In2SSe2 (space group I41md) / N12 / m_e* 0.23 m_e
triclinic Cd2Hg2Se2TeS (space group P1) / HISS / m_e* 0.09 m_e